When C on O's site next to C on Si's site in α-quartz SiO2 (P3221) (charge -1, spin 1/2, about C1 symmetry, nucleus: C with 3 O at 1.39 to 1.42 Å and 1 C at 1.50 Å, part of the defect, 1.5 Å from the atom with the most spin) is calculated with r2SCAN on HSE06 geometries (remark: this charge is never the stable one), the net spin within the atom's Voronoi cell is 0.005 electrons.